DFT results

- perovskite SrTiO3 with 1 Hf for Ti in 4 formula units, (111) film at 0% biaxial strain, space group P1: DFT (PBEsol) (remark: not checked against measurements; for one orientation of the dopants) strain energy relative to the stress-free cell 0.8 meV per formula unit, mean in-plane stress (positive if tensile) 0.1 GPa
- Al(N(CH3)2)F2(ads) on gamma-TiAl(110) (Al-terminated): detailed balance with unit sticking on rev-vdW-DF2 (remark: this method missed its lab check on binding energies) log10 of the desorption rate constant in s⁻¹ (200 °C) -7.8, log10 of the desorption rate constant in s⁻¹ (300 °C) -3.3, log10 of the desorption rate constant in s⁻¹ (400 °C) -0.2
- α-cristobalite SiO2(101) with 4.9 single silanols per nm², band of the antisymmetric Si-Cl stretch of Cl bonded to Si (2 modes per cell) at the reacting site after the step O-H* + Si(nPr)Cl3 → O-SiCl3* + C3H8, 1.6 nm² cell: DFT (PBEsol) (remark: not checked against measurements; the product may have lower forms) infrared intensity (per cell, field normal to the surface) 2.2 km/mol
- gaseous Nb(NtBu)F2⁺, singlet, cation of: (tert-butylimido)difluoroniobium: ωB97X-D3(BJ) zero-point energy 3.590 eV
- loss of AsH3 from MoCl5(AsH3) to give MoCl5 in the gas phase: PBE0-D3(BJ)//ωB97X-D3(BJ) (remark: not checked against measurements) bond dissociation energy at 0 K 0.49 eV
- uncovered TiN(100) compared with amorphous SiO2 having an OH density of 4.1 nm⁻², initial uptake of bis(cyclopentadienyl)dihydridomolybdenum after the inhibitor bis(dimethylamino)dimethylsilane (100 Pa; a layer with a one-molecule gap in each cell wherever it stays), 10 Pa precursor partial pressure: transition-state theory on optB88-vdW//r2SCAN+rVV10 (no better than guessing on published processes) (remark: r2SCAN+rVV10 missed its lab check on sticking probabilities; first steps on ideal surfaces, not a film's selectivity; one patch of a glass that a learned potential made; the slab has a lower form; this approach missed its lab check on selectivity; uptake on SiO2 is rough; uptake on TiN(100) may be too high) log10 of the uptake rate on TiN(100) over that on SiO2 (150 °C) 23.5, log10 of the uptake rate on TiN(100) over that on SiO2 (250 °C) 19.8, log10 of the uptake rate on TiN(100) over that on SiO2 (350 °C) 17.1
- the reaction Mo(CH2CHCH2)Cp(CO)2* + O* → MoCp(CO)2* + CH2CH(CH2)O* on Mo(321): optB88-vdW//rev-vdW-DF2 (remark: the same calculation in rev-vdW-DF2 missed its lab check; the barrier may be far too high, as the path may not begin at the reactant's lowest pose; only an estimate, as no saddle converged) activation barrier from the separately adsorbed reactants 2.98 eV
- 4H-SiC in P63mc, La on Si's site, 4H polytype, quasi-cubic (k) Si site, charge -1, no free-carrier scattering, averaged over directions: HSE06 (partly with r2SCAN force constants) + T-matrix and Boltzmann transport (remark: the same calculation in r2SCAN missed its lab check on dopants that give free carriers; the defect's scattering is probably a little low; rough, as it's largely extrapolated to long waves; from a small supercell, whose images affect the defect strongly) lattice thermal conductivity at 300 K (1e21 defects/cm³) 36.2 W/(m K)
- the sublimation 2 Zn(C4H7O2)2(s) → Zn2C16H28O8(g) (C4H7O2 has SMILES CC(C)C(=O)[O-]), chain structure, space group P21, 4 formula units per primitive cell: rev-vdW-DF2 (remark: this method missed its lab check on differences between like compounds; the volume may be wrong, to judge by measurements; this functional's sublimation energies depend on the pseudopotentials) static sublimation energy (no vibrations) 240.6 kJ/mol, sublimation enthalpy at 298 K (estimated as the static energy minus 2RT) 235.6 kJ/mol
- a-In–Ga–Zn–O with cation ratio In:Ga:Zn = 4:2:3, O atom (bonded to 1 In and 2 Ga; 2.95 Å from the defect) at interstitial H (charge -1; as H on metal; nearest metals In at 2.0 Å, In at 2.0 Å, In at 2.3 Å, Zn at 3.0 Å and Zn at 3.0 Å): r2SCAN meta-GGA (remark: such values missed their lab check; a learned potential made the glass; usually not the lowest form at this charge; includes a lasting rearrangement of the glass) quadrupole coupling C_Q of ¹⁷O 5.14 MHz, field-gradient asymmetry η 0.45
- Ru interstitial in a-La2O3, q = +1, EF = Eg/2 above the VBM, average of the lowest-energy sites of all cells: PBEsol on r2SCAN geometries (remark: not checked against measurements; a learned potential made the glass; the glass settled further in some cells; this method may prefer other sites) solution energy (against bulk Ru) 1.97 eV, solution energy (against a free Ru atom) -5.80 eV
- a-HfO2 (6.7 OH/nm²), C atom (bonded to H and 2 C; one of 5 alike) of intact adsorbed PhSH, surface coverage 0.84 nm⁻²: HSE06 ΔSCF on r2SCAN+rVV10 geometries (remark: not checked against measurements; one small patch, and a learned potential made the glass) core-level C 1s binding-energy shift (relative to C bonded to H and 2 C in gaseous PhSH, 1.39 and 1.40 Å from its heavy neighbours) -0.64 eV
- La-Ta co-doped m-HfO2 (P21/c), 6.25 cat% La and 6.25 cat% Ta, no applied stress, one SQS realization with cell contents Hf28La2Ta2O64: HSE06 hybrid DFT (remark: not checked against measurements) theoretical band gap (counting any defect levels) 5.24 eV
- wurtzite AlN with Sc on 41.7% of the cation sites, stress-free, one quasi-random Al28Sc20N48 cell: r2SCAN meta-GGA (remark: the same calculation in r2SCAN+rVV10 missed its lab check; functionals disagree widely) electromechanical coupling kt² 25.1 %
- CH3C adsorbed on Si-terminated C54-TiSi2(111): optB88-vdW//rev-vdW-DF2 (remark: the same calculation in rev-vdW-DF2 missed its lab check) formation energy (against CH4(g) and H2(g)) 1.88 eV
- Pt(MeCp)Me3 adsorbed on bare TiN(100), molecular adsorption, coverage 0.86 nm⁻²: vdW-DF2 (remark: the same calculation in r2SCAN+rVV10 missed its lab check; partly dissociated, with a bond stretched by over 18%) adsorption energy (negative if bound) -1.71 eV
- an O vacancy near the interface of amorphous Al2O3 on amorphous InGaZn4O7, 0.1 Å into the amorphous Al2O3 from interface 1: TASK (remark: one site in one model; a nearby site is lower; a lower state of another sort isn't counted; a lower structure may be missing; the same calculation in HSE06 missed its lab check) transition level above valence band of amorphous InGaZn4O7 (+2/0) 2.05 eV
- Rh(111) with a top layer of composition Rh0.75Au0.25: DFT (PBEsol) (remark: the added element's arrangement is assumed) d-band centre of top-layer Au relative to the Fermi level -3.76 eV, d-band centre of top-layer Rh relative to the Fermi level -1.79 eV
- the gas-phase dissociative ionization e⁻ + BCl2(dmp) → BCl(dmp)⁺ + Cl + 2 e⁻, dmp: 3-dimethylaminopropyl: B2GP-PLYP-D3(BJ)//ωB97X-D3(BJ) (remark: not checked against measurements) thermochemical threshold energy at 0 K 9.55 eV
- the gas-phase dissociation TaCl4I⁺ → TaCl3I⁺ + Cl: ωB97M-V//ωB97X-D3(BJ) (remark: not checked against measurements) dissociation energy at 0 K 1.49 eV
- diamond cubic Si, tungsten at an interstitial site (W_i), most stable configuration of each charge state: HSE06 hybrid DFT change in formation energy at a hydrostatic volume change of -1.5% (charge 0) 24 meV, change in formation energy at a hydrostatic volume change of +1.5% (charge 0) -20 meV, change in formation energy at -2% biaxial strain in the (001) plane in the most favourable orientation (charge 0) 46 meV, change in formation energy at +2% biaxial strain in the (001) plane in the most favourable orientation (charge 0) -28 meV, change in formation energy at -1% strain under uniaxial stress along [110] in the most favourable orientation (charge 0) 7 meV, change in formation energy at +1% strain under uniaxial stress along [110] in the most favourable orientation (charge 0) -11 meV
- single Mo adatom on 1 ML pseudomorphic Ag/Ru(0001): RPBE (remark: not checked against measurements; the added element's arrangement is assumed) hopping diffusion barrier in the easiest direction 0.010 eV
- hydroxylated wurtzite ZnO(0001) (5.6 bridging OH/nm²), C atom (in C6H6N; bonded to N and 2 C) of the adsorbed product of the step OH* + aniline → NHPh* + H2O, surface coverage 0.92 nm⁻²: PBEsol ΔSCF on r2SCAN+rVV10 geometries (remark: not checked against measurements; the slab has an unscreened polarization field; the product may have lower forms) core-level C 1s binding-energy shift (relative to C bonded to N and 2 C in gaseous aniline) -2.58 eV
- rutile SnO2 in P42/mnm, B on O's site, with the pure elements as reservoirs: HSE06 hybrid DFT (remark: an unsure finite-size correction; not checked against measurements) formation energy with Fermi level in mid gap -0.10 eV, most stable charge with Fermi level in mid gap 5 e, formation energy with Fermi level at valence band top (charge +5) -7.25 eV